Computed values

[r2SCAN] interstitial H in amorphous In-Mg-O with an In/Mg atomic ratio of 5/1, one H–In bond (1.75 Å) and one H–Mg bond (2.42 Å), first O neighbour of H at 2.51 Å, defect in the -1 charge state (remark: a learned potential made the glass; this method's wavenumbers just missed their lab check): largest harmonic wavenumber of the hydrogen vibrations = 1678 1/cm, Bader charge of H = -0.44 e